Computed values

gas-phase dissociation In(NMe3) → In + NMe3; CCSD(T)//ωB97X-D3(BJ) (remark: not checked against measurements); bond dissociation energy at 0 K 0.39 eV